Calculations on AgCu4ZnO8 in Cm with r²SCAN yield a shear modulus of elasticity of 55 GPa and a Young's modulus E of 148 GPa.
Calculations on La5In3O in I4/mcm, no. 140 with r²SCAN yield a shear modulus of elasticity of 26 GPa and a Young's modulus E of 66 GPa.